Computed values

formula & symmetry & method & result \\
\hline
CsLiHgTe2 & I-4m2 & r2SCAN+rVV10 & ab-plane hole mass 1.2 m_0; m$_{h}$* along c 0.66 m_0 \\
orthorhombic CaGeSe$_{2}$ & Pmc2$_{1}$ & r2SCAN & hole effective mass along b 0.34 m_0; a-axis hole mass m$_{h}$,a 0.40 m_0; m$_{h}$* along c 0.78 m_0 \\
monoclinic SrBiBS$_{4}$ & C2/m & r2SCAN+rVV10 & hole effective mass along b 0.40 m_0; hole effective mass along [10$\bar{1}$] 0.75 m_0; valence-band hole effective mass at an angle of 25° to the reciprocal axis c* 5.0 m_0 \\
SrTaO2N & Cc & r2SCAN & m$_{h}$* along c 0.35 m_0; hole effective mass along b 1.9 m_0; hole effective mass perpendicular to the bc plane 20 m_0 \\
triclinic Gd$_{6}$CoCl$_{10}$ & P$\bar{1}$ & r2SCAN+rVV10 & hole effective mass at 8° from the b axis 5.3 m_0; m* of holes at 12° from the a-axis 9.7 m_0; valence-band hole effective mass at an angle of 11° to the reciprocal axis c* 25 m_0 \\
monoclinic iron phosphorus trisulfide & C2/m & r2SCAN+rVV10 & a-axis hole mass m$_{h}$,a 2.5 m_0 \\
SrTiGeO5 & P21/c & r2SCAN & hole effective mass at 13° from the normal to the bc plane 1.8 m_0; effective hole mass along a direction tilted 13° from the c axis 4.0 m_0; hole effective mass along b 12 m_0 \\
tetragonal Rb₂USe₂Br₂ & I4/mmm & r2SCAN+rVV10 & ab-plane hole mass 5.5 m_0 \\
monoclinic Tl$_{2}$Zn(SeO$_{4}$)$_{2}$·6H$_{2}$O & P2$_{1}$/c & r2SCAN & effective hole mass along a direction tilted 20° from the c axis 2.8 m_0; hole effective mass at 20° from the normal to the bc plane 5.8 m_0; hole effective mass along b 7.7 m_0 \\
CsScSn2F8 & P-1 & r2SCAN & effective hole mass along a direction tilted 3° from the c axis 0.97 m_0; hole mass m$_{h}$ at 11 degrees from [110] 2.7 m_0; hole mass m$_{h}$ at 14 degrees from [1$\bar{1}$0] 4.4 m_0 \\
monoclinic Cs$_{2}$Sm$_{2}$ZrS$_{6}$ & C2/m & r2SCAN+rVV10 & hole effective mass along b 0.62 m_0; a-axis hole mass m$_{h}$,a 0.65 m_0; effective mass of holes along c* 27 m_0 \\
hexagonal Rb$_{4}$K$_{2}$SbAs & P$\bar{6}$m2 & r2SCAN+rVV10 & ab-plane hole mass 2.8 m_0; m$_{h}$* along c 3.4 m_0 \\
trigonal YScWO$_{6}$ & P$\bar{3}$1c & r2SCAN & ab-plane hole mass 6.6 m_0; m$_{h}$* along c 2.9 m_0 \\
Zn2SnSiAs4 & I-4 & r2SCAN & ab-plane hole mass 0.40 m_0; m$_{h}$* along c 0.38 m_0 \\
monoclinic C$_{14}$H$_{13}$IN$_{2}$O$_{5}$ & Cc & r2SCAN+rVV10 & m$_{h}$* along c 5.1 m_0; hole effective mass along b 12 m_0 \\
tetragonal calcium hydride bromide & P4/nmm & r2SCAN+rVV10 & ab-plane hole mass 2.7 m_0; m$_{h}$* along c 0.47 m_0 \\
monoclinic Sr$_{3}$Be$_{2}$O$_{5}$ & P2$_{1}$/c & r2SCAN & hole effective mass along [10$\bar{1}$] 1.9 m_0; hole effective mass along b 3.0 m_0; hole effective mass at 24° from the normal to the bc plane 7.0 m_0 \\
rhombohedral AlGeSe & R$\bar{3}$m & r2SCAN+rVV10 & ab-plane hole mass 0.27 m_0 \\
Na3Cr2SbS6 & C2/m & r2SCAN & m* of holes at 5° from the a-axis 1.4 m_0; valence-band hole effective mass at an angle of 5° to the reciprocal axis c* 2.3 m_0; hole effective mass along b 2.8 m_0 \\
tetragonal SrRuO$_{4}$ & I4$_{1}$/amd & r2SCAN & ab-plane hole mass 17 m_0; m$_{h}$* along c 3.2 m_0 \\
trigonal NaZnCrCl$_{6}$ & P$\bar{3}$1c & r2SCAN+U & ab-plane hole mass 6.6 m_0; m$_{h}$* along c 4.3 m_0 \\
monoclinic Ba$_{4}$As$_{2}$BrCl & P2/m & r2SCAN+rVV10 & hole effective mass along b 1.8 m_0; m* of holes at 6° from the a-axis 3.9 m_0; valence-band hole effective mass at an angle of 6° to the reciprocal axis c* 11 m_0 \\
monoclinic potassium heptafluoroprotactinate(V) & C2/c & r2SCAN & valence-band hole effective mass at an angle of 7° to the reciprocal axis c* 7.2 m_0; m* of holes at 7° from the a-axis 29 m_0; hole effective mass along b 33 m_0 \\
monoclinic Rb$_{2}$NaNpO$_{4}$ & P2/m & r2SCAN & hole effective mass along b 6.4 m_0 \\